orthorhombic Cr3Ge2V3 (Pmm2), shear strain of +3% between the [010] and [001] directions | DFT-LDA | density of states N(E) averaged over approximately EF ± 0.2 eV: 0.487 states/eV per atom